Simulation summary

orthorhombic Cu₂GaAlSe₄ (space group Ama2, no. 40) was studied in PET-OMat-S (machine-learned potential), where its isotropic aggregate VS equals 2.245 km/s and its ΘD (elastic) equals 264.9 K. Ca2CdO3 (space group C2/c) was studied in HSE06, where its energy relative to the Immm ordering equals 0.147 meV per atom. orthorhombic In₄AlPAs₄ (space group Imm2, no. 44) was studied in HSE06, where its theoretical smallest direct gap equals 0.880 eV. Within vdW-DF-cx, rhombohedral In₄AlAsSb₄ (space group R3m, no. 160) is found to have an average volume per atom of 33 Å3/atom. Within LDA, tetragonal Li₂MgCuF₆ (space group P4/mmm, no. 123) is found to have a N(E) within ~0.2 eV of EF of 0.175 states/eV per atom, a spin polarization near EF of -36.35 % and a maximum site-projected spin moment of 0.502 μB. Ga2Al3N5 (space group C2/m) was studied in r2SCAN (remark: doubtful), where its me* equals 0.36 m_0. Within PET-OMAD-S (machine-learned potential), monoclinic Au₂AgCu₂In₂ (space group C2/m, no. 12) is found to have a bulk modulus B of 94 GPa. Within r2SCAN, CdAl4P4Te (space group R3m) is found to have an average volume per atom of 23 Å3/atom.